First-principles data

Q: What does LAK with a full core hole on r2SCAN geometries give for an O atom (neighbours Zn at 1.95 Å (which has 4 O), In at 2.05 Å (5 O), In at 2.11 Å (6 O)) in indium zinc oxide (amorphous, 1 In per 1 Zn) (defect-free quenched configuration #1, spectral broadening 1 eV, measured ZnO peak used as the energy calibration standard) (remark: such values missed their lab check; a learned potential made the glass)?
A: The onset of the O K-edge absorption (where the cross-section reaches 0.25 Mb) is 531.35 eV, the centroid of the O K-edge absorption (over 528 to 548 eV) is 538.57 eV, the peak energy of the O K-edge absorption (1st of 3 peaks) is 533.2 eV, the peak energy of the O K-edge absorption (2nd of 3 peaks) is 537.5 eV and the peak energy of the O K-edge absorption (3rd of 3 peaks) is 545.6 eV.

Task: estimate the optB88-vdW//r2SCAN+rVV10 result for the reaction Hf(NMe2)4 → C8H23HfN4* + H* (by C-H scission; Hf(NMe2)4 = tetrakis(dimethylamido)hafnium) at a full inhibitor layer of 3-hexyne (bound by hexyne → C6H9* + ½ H2; 3.4 per nm²) on bare cobalt(0001) (slab cell with a surface area of 1.47 nm²) (remark: not checked against measurements; a higher saddle may lie on the way).
Answer: transition-state energy (relative to the separated reactants) 1.33 eV and activation barrier (from the adsorbed state) 2.29 eV

Task: estimate the harmonic transition-state theory on optB88-vdW//rev-vdW-DF2 result for the CH3NC(CH3)NC* fragmentation step giving CH3CNCH3* + CN* on an Cu(111) slab (remark: the same calculation in rev-vdW-DF2 missed its lab check on barriers).
Answer: log10 of the forward rate constant in s⁻¹ (200 °C) -0.5, log10 of the forward rate constant in s⁻¹ (300 °C) 1.9, log10 of the forward rate constant in s⁻¹ (400 °C) 3.6 and log10 of the backward rate constant in s⁻¹ (300 °C, per site at unit coverages) 1.4

Task: estimate the RPBE on rescaled r2SCAN geometries result for H at a vacancy trap site in cubic tungsten (W) [Pm-3n, No. 223] (the lowest of the inequivalent W sites, vacancies in equilibrium, under 1 bar of H2, if no compound forms) (remark: not checked against measurements).
Answer: log10 of the solubility in H atoms per host atom (100 °C) -47.1, log10 of the solubility in H atoms per host atom (400 °C) -27.3 and log10 of the solubility in H atoms per host atom (800 °C) -18.1

Task: estimate the G₀W₀@r2SCAN + r2SCAN relaxation energies result for interstitial Ti in 4H-SiC [P63mc] (remark: a lower state may be missing; less sure for a partly filled d or f shell; an unsure finite-size correction; the host's gap may be too narrow; not converged with the cell's size; not checked against measurements).
Answer: transition level above valence band (+4/+3) 0.52 eV

Q: What does transition-state theory on ωB97M-V//r2SCAN+rVV10 give for the reaction Si-H* + SiHCl3 → Si-Cl* + SiH2Cl2 on Si(110), with one H on each top Si atom (1.25 nm² cell, gas at 10 Pa) (remark: r2SCAN+rVV10 missed its lab check on sticking probabilities)?
A: The Arrhenius activation energy of the reaction from the adsorbed state (250 °C) is 2.10 eV, the log10 of the rate constant of the reaction from the adsorbed state in s⁻¹ (250 °C) is -8.3, the log10 of the reverse rate constant in s⁻¹ (250 °C) is -8.7 and the log10 of the reaction probability per collision (250 °C) is -21.8.

Q: What does rev-vdW-DF2 give for the band of the torsion of OH bonded to Si (2 modes per cell) at the reacting site after the step O-SiH2I* + H2O → O-SiH2(OH)* + HI (earlier: SiH2I2 binds at O-H and loses I as HI) on α-cristobalite SiO2(101) with 4.9 single silanols per nm² (1.6 nm² cell) (remark: such values missed their lab check in r2SCAN+rVV10; the product may have lower forms; less sure, as it couples to atoms that were held)?
A: The harmonic wavenumber (intensity-weighted mean) is 614 cm-1.

Q: What does RPBE//rev-vdW-DF2 give for the reaction Ru(dmbd)(CO)3* → Ru(CO)3* + dmbd* on Al-terminated RuAl(100) (dmbd: 2,3-dimethylbutadiene) (remark: DFT didn't follow the whole path; the reactant is unbound in this method, so this means little)?
A: The activation barrier from the adsorbed reactant is 0.30 eV.

Q: What does HSE06 ΔSCF give for an O atom (bonded to 2 Si at 1.61 to 1.63 Å with an angle of 147°; 2.6 Å into the amorphous SiO2 from the Si0.75Ge0.25/SiO2 interface at the channel's lower face) in a stack of HfO2/SiO2 on Si0.75Ge0.25(001) strained to Si (remark: atoms' shifts narrowly missed their lab check; one small model of the interface; the alloy is an ordered stand-in)?
A: The core-level O 1s binding-energy shift (relative to the mean line inside the amorphous SiO2 on the channel's upper face) is 0.02 eV.

Q: What does B3LYP-D4/C-PCM give for the aqueous Si–O cleavage intermediate of Si(OH)F2-OSiH3 (cluster model for SiO2) with HCl as the attacking reagent (3 further explicit waters, etchant at 1 mol/L, its parts already together, associative path; at this point: adduct)?
A: The Si-O distance (bond to the leaving group) is 1.624 Å, the Si-Cl distance (new bond) is 2.448 Å and the angle between the new bond and the bond to the leaving group is 89 degrees.

Q: What does a collision-limit estimate on ωB97M-V//PBE0-D3(BJ) with Lindemann falloff give for the gas-phase reaction Al(iPr-amd)(CH3)2 → Al(CH3CH(CH3)NC(CH3)NCHCH3)(CH3)2 + CH3 (iPr-amd: N,N'-diisopropylacetamidinate) (remark: not checked against measurements)?
A: The log10 of an upper bound on the rate constant in s⁻¹ (300 °C, in 100 Pa of N2) is -9.9.

Q: What does r2SCAN give for interstitial sodium at a coherent (111) twin boundary in cubic cadmium telluride (CdTe) [F-43m, No. 216] (rotational twin, charge state +1) (remark: not checked against measurements)?
A: The segregation energy (on the lowest site in the fault, negative if bound, from the side of the polar fault on which the guest's energy is lower) is -0.155 eV.